First-principles data

Calculations on trigonal N36 Ti35 (#156) with r2SCAN yield a ΔEf of -1.89 eV atom⁻¹.

Calculations on rhombohedral Li5 Mg1 Na1 Te4(11-20) surface (#160) with band alignment (HSE06, as a correction to r²SCAN+rVV10) yield a HSE06 limiting barrier height for carriers from InP of -0.81 eV, an Ev(InP) − Ev (HSE06, lowest-energy facet) of -0.81 eV and an electron injection barrier from InP at the most stable face (HSE06) of 1.40 eV.